DFT results

Calculations on Er5Ru19P12 in P-62m with r2SCAN yield an E_form of -0.94 eV atom⁻¹.
Calculations on Y3Mg2Pd3In in Amm2 with r2SCAN yield an average Bader charge of Y of 1.63 e, an average Bader charge of Mg of 1.36 e, an average Bader charge of Pd of -2.37 e and an average Bader charge of In of -0.49 e.
With r2SCAN, we obtain for Ag1 O3 Te1 in No. 11 an electron effective mass of 1.60 m0.
With r2SCAN, we obtain for Ca2 Rh2 Sn1 in No. 15 a mean Ca Bader volume of 14.3 Å3, a mean Rh Bader volume of 27.4 Å3 and a mean Sn Bader volume of 27.2 Å3.
With r2SCAN, we obtain for Al1 La2 Mg1 in No. 44 a bare Drude plasma energy of 3.40 eV, a minimum unscreened plasma energy over polarizations of 2.66 eV, a lowest plasmon energy ħω_pl of 11.42 eV, a localised surface plasmon Q factor (−ε1/ε2) for 633 nm light of 0.39, a solar absorptance of an opaque sample of 36 % and a T_vis of a 10 nm film of 22 %.
Calculations on Rb4CuAuAs2 in C2/m with r2SCAN+rVV10 yield a ΔE_hull of 0.0 meV atom⁻¹, a cohesive energy per atom of 2.68 eV atom⁻¹, a ρ_calc of 5.07 g cm⁻³ and a ΔEf with SOC of -0.502 eV atom⁻¹.
With r2SCAN+rVV10, we obtain for C11H14AuCl4NOS in No. 2 a theoretical direct gap Eg,dir with spin-orbit coupling included of 1.90 eV.
Calculations on Ge1 O3 Zn1 in No. 51 with r2SCAN shifted to the HSE06 gap yield a long-wavelength index of refraction of 1.83, an optical permittivity ε_opt of 3.33, a n(589 nm) of 1.86, a zero-frequency electronic birefringence Δn(0) of 0.060, a refractive-index anisotropy at 589 nm of 0.063 and a constringence of 37.
Calculations on Ge2 Pd3 Y2 in No. 12 with r2SCAN yield a lightness in the CIE L*a*b* color space of 74, a CIELAB a* of 3, a b* value of 0.00 and a CIELAB chroma of 3.
With r2SCAN, we obtain for Hf1 Nb15 in No. 221 a real part of the relative permittivity at 633 nm of -3.5 and an imaginary part of the dielectric constant at a wavelength of 633 nm of 15.
With r2SCAN, we obtain for tin-119 Mössbauer spectra of Ru1 Sc2 Sn2 in No. 12 an average isomer shift relative to CaSnO3 or SnO2 of 1.77 mm/s.
With r2SCAN, we obtain for Al2 Ni9 W1 in No. 123 a ρλ along the worst axis of 70.3 ×10⁻¹⁶ Ω m².
Calculations on Ag1 Pt9 Zr2 in No. 123 with r2SCAN yield an electronic density of states at the Fermi level N(EF) of 0.70 per eV per atom.
With r2SCAN, we obtain for Pd1 Rh1 Zr4 in No. 123 an E_form of -0.54 eV atom⁻¹.
Calculations on Mo3 Nb1 W2 in No. 65 with r2SCAN yield a NN W–Mo separation of 2.73 Å and a NN Nb–Mo separation of 2.75 Å.
Calculations on Ba2Au2BiSb in P-6m2 with r2SCAN+rVV10 yield a real part of the relative permittivity at 633 nm of 12 and an imaginary part of the dielectric constant at a wavelength of 633 nm of 25.